formula & symmetry & theory & result \\
\hline
Y$_5$Ag & P4/mmm, #123 & DFT (r2SCAN) & DOS(E$_F$) 0.97 per eV per atom \\
Zr$_6$CO & R32, #155 & DFT (r2SCAN) & d$_{NN}$(Zr–C) 2.27 Å; d$_{NN}$(Zr–O) 2.27 Å \\